Calculated properties

When Al substituting for Zr paired with an O vacancy at the 180° domain wall on (010) in polar orthorhombic (Pca2₁) ZrO2 (no sign change of the tetragonal X2⁻ mode, polar layers in register, net charge +1, defect at fractional positions (0, 0, 0) and (-0.25, -0.25, 0.25) of the nonpolar parent, O site with CN = 3, wall area 54 Å² per defect, wall migration by the shift-inside path (O stays in its cation tetrahedron)) is calculated with r2SCAN on r2SCAN+rVV10 geometries (remark: not checked against measurements; the wall slides freely from some places; uncorrected for its images' field, which can attract the wall), the highest overall climb for the wall to pass the defect (easier direction) is 1.052 eV and the highest overall climb for the wall to pass the defect (harder direction) is 1.203 eV. When tetrakis(dimethylamido)hafnium adsorbed on a full inhibitor layer of acetylacetone (enol) (bound by Hacac + OH* → C5H7O2* + H2O; 3.1 per nm²) on a-Ta2O5 slab with 4.7 surface OH per nm² (A = 1.27 nm², P = 10 Pa) is calculated with transition-state theory on r2SCAN+rVV10 (remark: not checked against measurements; one patch of a glass that a learned potential made; the slab has a lower form; with estimated vibrations), the log10 of the equilibrium fractional coverage by the intact molecule, ignoring reactions (250 °C) is -7.9. We ran vdW-DF2 on W(NtBu)2(NMe2)2 adsorbed on TiN(111), with a full layer of O in the places of the next N (intact molecule, surface coverage 0.68 nm^-2) (remark: not checked against measurements; an idealized termination; a bond of the surface opens) and found that its adsorption energy (negative if bound) is -2.15 eV. When trimethyl(pyrrolidino)silane adsorbed on hydroxylated monoclinic ZrO2(-111), with 4.5 bridging OH per nm² (intact molecule, surface coverage 0.75 nm^-2) is calculated with ωB97M-V//r2SCAN+rVV10 (remark: not checked against measurements), the adsorption energy (negative if bound) is -1.07 eV. When an O atom (bonded to Ru; one of 4 alike) of gaseous ruthenium tetroxide (RuO4) (isolated-molecule calculation) is calculated with r2SCAN ΔSCF on r2SCAN+rVV10 geometries (remark: its lab check passed, but lacked some of these elements), the core-level O 1s binding energy (from the vacuum level, calibrated to one measured line) is 539.31 eV, the core-level O 1s binding-energy shift (relative to O bonded to 2 H in gaseous H2O) is -0.59 eV, the initial-state part of the O 1s shift (relative to O bonded to 2 H in gaseous H2O) is 2.52 eV and the final-state (screening) part of the O 1s shift (relative to O bonded to 2 H in gaseous H2O) is -3.11 eV. We ran r2SCAN+rVV10 on Se-site F in free-standing InSe single layer and found that its most stable charge with Fermi level in mid gap is 1 e. We ran HSE06 + Boltzmann transport with a constant relaxation time on MgAg2In (space group Fm-3m, No. 225) (r2SCAN-optimized geometry) (remark: the same calculation in r2SCAN missed its lab check on Hall coefficients for a constant mean free path; the lattice has imaginary phonons at 295 K in one or more functionals) and found that its ordinary weak-field Hall coefficient at 295 K (negative if electron-like) is 1.55 ×10⁻¹⁰ m³/C. When the vapor-phase ligand metathesis of RuOF4 with Al(CH3)3 giving RuO(CH3)F3 and Al(CH3)2F is calculated with ωB97X-D3(BJ) (ωB97X-V for some structures), the activation entropy at 298 K and 1 bar (from separated reactants, singlet path) is -177.7 J/(mol K) and the zero-point contribution to the activation enthalpy (from separated reactants, singlet path) is 4.2 kJ/mol.